First-principles data

crystal	symmetry	system	functional	remark	result
monoclinic Ge₂SeTe	#8	-1.5% equibiaxial strain in (001)	EV93	-	theoretical electronic band gap 0.5 eV
tetragonal NbCoSe₂	#115	+3.6% equibiaxial strain in (001)	rVV10	-	N(E) within ~0.2 eV of E_F 0.827 states/eV per atom; mean carrier speed at the Fermi energy 1.553 10⁵ m/s; spin polarisation of the electronic states near the Fermi level -5.05 %; largest local spin magnetic moment μ_spin 0.876 μ_B; MCA energy density (+ easy axis, − easy plane) -0.280 MJ/m³; orbital part of the moment on the most strongly magnetic element 0.037 μ_B
monoclinic Ni₂Ag₂Cu₃Al₃	#8	at p = 9 GPa	EAM (force field)	doubtful: this method may have relaxed the cell to another structure than the given one	V/N 14 Å³ per atom
orthorhombic MgTiAu₄	#65	-	r2SCAN+SOC	-	theoretical electronic band gap 0.0 eV
tetragonal Lu₅Se₄P	#139	-	SevenNet-l3i5 (machine-learned potential)	-	G_Hill 31.58 GPa; VRH-averaged elastic modulus E 84.21 GPa; elastic stiffness coefficient c11 129.7 GPa; elastic stiffness coefficient c12 90.91 GPa; elastic stiffness coefficient c13 43.71 GPa; elastic stiffness coefficient c33 145.8 GPa
trigonal Nb₃TeBr₇	#156	in the unit cell of Nb₃TeI₇	TASK	-	electron effective mass m* 2.85 m_0
trigonal MgBeCd₂Te₄	#156	in the unit cell of MgBeZn₂Te₄	HSE06 hybrid DFT	-	theoretical electronic band gap 2.3 eV
Sr2VInAl2S8	P-42m	-	DFT-LDA	-	V/N 23 Å³ per atom
hexagonal CaAuAs	#187	-	DFT (PBEsol)	-	N(E) within ~0.2 eV of E_F 0.298 states/eV per atom; mean carrier speed at the Fermi energy 4.606 10⁵ m/s; G_Hill 27.66 GPa; VRH-averaged elastic modulus E 73.10 GPa; elastic stiffness coefficient c11 153.8 GPa; elastic stiffness coefficient c12 97.37 GPa
tetragonal HoNi₄C₄	#137	-	DFT (PBE)	-	formation enthalpy 0.2 eV/atom
trigonal TaSn₂S₃Se₃	#156	in the unit cell of TaPt₂S₃Se₃	r2SCAN+D3(BJ)	-	average nearest-neighbour interatomic distance 2.550 angstrom; mean bond length between the Sn site and its 6 nearest neighbours 2.578 angstrom
monoclinic NbMn₂Te₆	#12	+1.6% equibiaxial strain in (010)	rVV10	-	N(E) within ~0.2 eV of E_F 0.503 states/eV per atom; spin polarisation of the electronic states near the Fermi level -37.04 %; largest local spin magnetic moment μ_spin 2.669 μ_B; E_strained − E_unstrained 2.640 meV/atom; mean biaxial stress (tension positive) 0.911 GPa
trigonal Co₅NiCu₄	#156	-	optB86b-vdW	doubtful: it includes the strain energy of another functional's geometry	formation enthalpy 0.1 eV/atom
orthorhombic VMnIrAu	#47	-	N12	doubtful	net spin moment 0.4 μB per atom
tetragonal Mg₄S₂SeTe	#115	-	DFT-LDA	-	G_Hill 14.48 GPa; VRH-averaged elastic modulus E 39.62 GPa; elastic stiffness coefficient c11 78.06 GPa; elastic stiffness coefficient c12 32.64 GPa; elastic stiffness coefficient c13 44.63 GPa
trigonal Pb₂CdZnO₂S₂	#156	-	TASK	doubtful	harmonic mean of the directional hole effective masses 0.750 m_0